Simulation summary

With hybrid DFT (HSE06), we obtain for Cd₆SeS₃Te₂ [C2, #5] a lattice constant a of 6.170 Å, a lattice constant b of 18.35 Å, a lattice constant c of 6.169 Å, a density of 5.253 g/cm³, a mean distance to the nearest neighbour of 2.620 Å and a β of the conventional cell of 90.01 °.
Calculations on SrLaIr intermetallic [P3m1, #156] with DFT (r2SCAN) yield a lattice constant a of 4.247 Å, a lattice constant c of 6.974 Å, a density of 6.383 g/cm³ and a mean distance to the nearest neighbour of 2.877 Å.
Calculations on ScInN2 [I41/amd] (+0.75% biaxial strain in the (001) plane) with DFT (r2SCAN) yield a lattice constant a of 4.639 Å, a lattice constant c of 9.079 Å, a density of 6.385 g/cm³, a mean distance to the nearest neighbour of 2.245 Å, a shortest distance from Sc to its first shell of neighbours of 2.221 Å and a longest distance from Sc to its first shell of neighbours of 2.320 Å.
Calculations on alpha-quartz SiO2 [P3221] (at 4.5 GPa) with DFT (r2SCAN) yield a lattice constant a of 4.757 Å, a lattice constant c of 5.299 Å, a density of 2.882 g/cm³, a mean distance to the nearest neighbour of 1.607 Å, a shortest distance from O to its first shell of neighbours of 1.607 Å and a longest distance from O to its first shell of neighbours of 1.615 Å. Experiment gives SiO2 (quartz, P3221) at ambient pressure a = 4.91, c = 5.41 Å (powder, natural mineral in iron ore, XRD Rietveld refinement). Experiment gives SiO2 (β-quartz (low-temperature form, trigonal), P3121) at ambient pressure a density of 2.65 g/cm³ (293 K).